DFT results

Mn5RhAs3 (Amm2)
functional: r2SCAN
shear modulus: 40 GPa
E-modulus: 104 GPa

hexagonal Zr5Sb4 (P6_3/mcm)
functional: r2SCAN
shear modulus: 51 GPa
E-modulus: 134 GPa

orthorhombic GaHf2Si (Amm2)
functional: r2SCAN
shear modulus: 89.3 GPa
E-modulus: 222 GPa

hexagonal Al5C3N (P6_3/mmc)
functional: r2SCAN
shear modulus: 124 GPa
E-modulus: 303 GPa

CaB2C6 (Fmm2)
functional: r2SCAN
shear modulus: 89 GPa
E-modulus: 220 GPa

rhombohedral CsSbO3 (R-3)
functional: r2SCAN+rVV10
shear modulus: 28 GPa
E-modulus: 71 GPa

tetragonal MnPrO4 (I4_1/amd)
functional: r2SCAN
shear modulus: 38 GPa
E-modulus: 103 GPa

Ca3Pd4Si4 (Immm)
functional: r2SCAN
shear modulus: 39 GPa
E-modulus: 103 GPa

Sc(CH3PO3)F·H2O (P212121)
functional: r2SCAN
shear modulus: 25 GPa
E-modulus: 55 GPa

vacancy-ordered double perovskite cesium hexachlorotellurate(IV) (Fm-3m)
functional: r2SCAN+rVV10
shear modulus: 9 GPa
E-modulus: 22 GPa